## In$_4$PbTe$_7$ in Pmn2$_1$, no. 31
DFT (r2SCAN) results
net spin moment: 0.0 μ_B/atom

## CuGaOS in P21/c
hybrid DFT (HSE06) results
net spin moment: 0.0 μ_B/atom

## As$_2$Mg$_4$S in I$\bar{4}$2d, no. 122
hybrid DFT (HSE06) results
net spin moment: 0.0 μ_B/atom

## N$_3$UZr$_2$ in Pnma, no. 62
DFT (r2SCAN) results
net spin moment: 0.0 μ_B/atom

## rutile cobalt(IV) oxide
DFT (r2SCAN) results
net spin moment: 0.3 μ_B/atom

## N$_4$TiZr$_3$ in R$\bar{3}$m, no. 166
DFT (PBEsol) results
net spin moment: 0.0 μ_B/atom

## Ba$_7$KO$_{16}$Sr$_8$ in C2/m, no. 12
r²SCAN0 results
remark: the magnetic order is undecided
net spin moment: 0.0 μ_B/atom

## Ge$_2$TaTh in Pnma, no. 62
r²SCAN+rVV10 results
net spin moment: 0.0 μ_B/atom

## BiO$_4$Sc in P2/c, no. 13
DFT (r2SCAN) results
net spin moment: 0.0 μ_B/atom

## Mo$_{31}$O$_{48}$Se in R3, no. 146
r²SCAN+U results
remark: the magnetic order is undecided
net spin moment: 0.1 μ_B/atom

## CuO$_2$Rb in Cmcm, no. 63
DFT (r2SCAN) results
net spin moment: 0.0 μ_B/atom

## Ni$_4$O$_8$Sr in P$\bar{1}$, no. 2
r²SCAN+U results
net spin moment: 0.0 μ_B/atom